Calculated properties

Compound & Symmetry & Method & Result \\
\hline
orthorhombic BaGeSi & Pmmm, orthorhombic & DFT (r2SCAN) & volume 28 Å³ per atom \\
monoclinic Pb₃SbCl₃ & P2₁/m, monoclinic & r²SCAN+rVV10 & band centre from the valence band top (filled shells, Sb 5p) -2.01 eV; electrons per atom (filled shells, Cl 3p) 5.5; band centre from the valence band top (filled shells, Cl 3p) -3.85 eV \\